1. reduced-density amorphous InGaZnO4 (ρ = 5.53 g cm⁻³), In atom (bonded to 4 O; to 5 O without the defect; 2.33 Å from the defect) at an O vacancy holding one H (charge +1; as H on metal; the missing O was bonded to 1 In, 1 Ga and 2 Zn; nearest metals Ga at 1.9 Å, Zn at 2.0 Å, In at 2.3 Å, Zn at 2.6 Å and Ga at 3.5 Å): HSE06 on r²SCAN geometries (remark: such values missed their lab check, which had only other elements; a learned potential made the glass) nuclear quadrupole interaction constant C_Q(¹¹⁵In) -197 MHz